First-principles data

According to PBEsol with a finer k-mesh on r2SCAN+rVV10 geometries, FE Hf0.5Zr0.5O2(111) (Pca2_1) between (111)-oriented rhodium plates with no voltage across them (6 cation planes thick, ordered alloy, fcc Rh strained to fit the film, abrupt single-domain model, polarization counted from cubic fluorite, with 1/2 O removed and 1/2 F added for each outermost cation at its top interface, polarized toward the top interface) (remark: not checked against measurements; includes any change in the interface's reconstruction) has an energy change from the stoichiometric interface (relative to O2 and F2 at 0 K, uncorrected) of -0.29 eV per O replaced.